Computed values

HISS predicts that Nb6Ru7 (10-11) in R-3m (13.1 Å film) has a work function of 4.06 eV.
PBEsol predicts that TiW (010) in Cmme (9.1 Å film) has a surface energy σ of 2.64 J/m^2.